{"compound": "PaIr", "space_group": "Cmcm", "method": "r2SCAN", "E_form [eV per atom]": -0.97}